Calculated properties

Compound; Symmetry; Case; Functional; Remark; Result; experiment
Ag2HgBr4; Fmm2; -; hybrid DFT (HSE06); -; volume 34.4 Å³ per atom; -
RbAgO2; C2/c; (100) surface, 6.5 Å film; r2SCAN+D3(BJ); -; surface energy 0.37 J/m²; -
HfPtPdCu; I-4m2; (1 0 0) slab, film 7.9 angstroms in thickness; r2SCAN+SOC; -; calculated band gap 0.00 eV; -
TaNb5Mo6; Immm; (0 0 1) slab, film 13.5 angstroms in thickness; DFT (PBEsol); -; calculated band gap 0.00 eV; -
Nb5Mo4Co; P4/mmm; (1 1 0) slab, film 4.5 angstroms in thickness; DFT (PBEsol); -; work function 4.49 eV; -
NbVMo3; Cmcm; (010) surface, 15.6 Å film; DFT (PBEsol); -; work function 3.91 eV; -
KScS2; R-3m; -; TASK; -; calculated smallest direct gap 3.419 eV; -
V2O3; R-3; -; DFT (PBEsol); -; "lattice constant a 4.767 Å; lattice constant c 14.76 Å; density 5.139 g/cm³; mean distance to the nearest neighbour 1.958 Å; shortest distance between two atoms 1.951 Å"; V2O3 (rhombohedral, R-3c): density 4.82 g/cm³
ZrIrCoZn; F-43m; -; DFT (r2SCAN); doubtful: a missing or small moment may come from starting with too little spin, or none; lattice constant a 6.173 Å; -
Ge7C; Pmm2; -; r2SCAN+rVV10; -; density of states within about 0.4 eV of the Fermi level 0.064 states/eV per atom; -
Ag4CuNiAl2Te8; C2; -; DFT (r2SCAN); doubtful: it includes the strain energy of another functional's geometry; energy of mixing from Ag2CuAlTe4 and Ag2NiAlTe4 in the I-4 structure -1.676 meV/atom; -
permingeatite (Cu3SbSe4); -; -; DFT (PBEsol); -; density of states within about 0.4 eV of the Fermi level 0.385 states/eV per atom; -
Ru2PtNiAl4; P4/mmm; (110) surface, 4.3 Å film; r2SCAN+rVV10; -; work function 4.97 eV; -
CaMnAsH; P4/nmm; -; hybrid DFT (HSE06); -; net magnetic moment 0.96 μB per atom; -
NpCuPO; P4/nmm; -; SevenNet-0 (machine-learned potential); -; formation energy -1.55 eV per atom; -
Sc6PtCu5; Cmmm; (0 1 0) slab, film 20.5 angstroms in thickness; rMS-RPBEl; -; work function 3.37 eV; -